According to r2SCAN, a (51-1)-oriented GaCo2Fe8 surface in C2/m, monoclinic has a work function φ of 4.82 eV. At the r2SCAN level, a (21-30)-oriented InLu2 surface in P63/mmc, hexagonal shows a work function φ of 3.56 eV. At the r2SCAN+rVV10 level, a (211)-oriented BiLa3O surface in Pm-3m, cubic shows a work function φ of 3.02 eV. According to r2SCAN, the (111) surface of Sr2BiRhO6 in C2/m has a work function φ of 5.08 eV. According to r2SCAN+rVV10, a (102)-oriented In4As3S surface in I-42m, tetragonal has a work function φ of 4.06 eV. According to r2SCAN, a (13-41)-oriented Rh12SrB6 surface in R-3m, rhombohedral has a work function φ of 4.71 eV. At the r2SCAN level, a (101)-oriented CuHo5S4 surface in C2/m, monoclinic shows a work function φ of 2.84 eV. According to r2SCAN, a (211)-oriented Pt8Ti surface in I4/mmm, tetragonal has a work function φ of 5.01 eV.